Simulation summary

| Compound | Symmetry | System | Theory | Remark | Initial-state Ti 2p core-level binding energy shift relative to the pristine crystal for an atom 2.4 Å from the defect center [eV] | Initial-state Ti 2p core-level binding energy shift relative to the pristine crystal for an atom 2.9 Å from the defect center [eV] | Initial-state Ti 2p core-level binding energy shift relative to the pristine crystal for an atom 3.7 Å from the defect center [eV] |
|---|---|---|---|---|---|---|---|
| rutile TiO2 | P42/mnm | F on O's site next to Mg on Ti's site, charge -1 | DFT-r2SCAN | such values missed their lab check, which had only other elements | -0.11 | -0.11 | -0.20 |